First-principles data

| crystal | case | theory | remark | result |
|---|---|---|---|---|
| gaseous Sc(iPr)Cl2 | name: dichloro(isopropyl)scandium | ωB97M-V//ωB97X-D3(BJ) | - | energy of the rearranged cation relative to the cation at the neutral geometry -0.78 eV; energy change of the anion on optimisation from the neutral geometry to a rearranged minimum -0.47 eV |
| gaseous Te(NEt2)(OH) | name: (diethylamido)(hydroxo)tellurium | ωB97M-V//ωB97X-D3(BJ) | the ion is at best metastable | ΔE for cation relaxation from the neutral equilibrium structure -0.67 eV |